Computed values

a-GaZnO (Ga:Zn = 5:1), Ga atom (bonded to 4 O; 3.06 Å from the defect) at an O vacancy holding two H (charge +2; as one H on metal and a hydroxyl; the missing O was bonded to 2 Ga and 1 Zn; nearest metals Ga at 1.8 Å, Ga at 2.1 Å, Zn at 2.5 Å, Ga at 2.9 Å and Ga at 3.1 Å) by r2SCAN meta-GGA (remark: not checked against measurements; a learned potential made the glass; without the cell's charged background, about 0.2 eV higher per unit of positive charge; with the core hole its sign may differ) → ΔEB(Ga 1s, initial state) with respect to the pristine-film Ga average 0.06 eV, initial-state chemical shift of the Ga 1s XPS binding energy from the same atom's defect-free value 0.07 eV
a-InGaZnO (In:Ga:Zn = 1:4:1), Ga atom (bonded to 4 O; 3.70 Å from the defect) at an O vacancy (charge +2; the missing O was bonded to 3 Ga; nearest metals Ga at 2.4 Å, Ga at 2.7 Å, Ga at 2.9 Å, Ga at 3.3 Å and Ga at 3.5 Å) by r2SCAN meta-GGA (remark: not checked against measurements; a learned potential made the glass; without the cell's charged background, about 0.2 eV higher per unit of positive charge; with the core hole its sign may differ) → ΔEB(Ga 1s, initial state) with respect to the pristine-film Ga average -0.18 eV, initial-state chemical shift of the Ga 1s XPS binding energy from the same atom's defect-free value -0.04 eV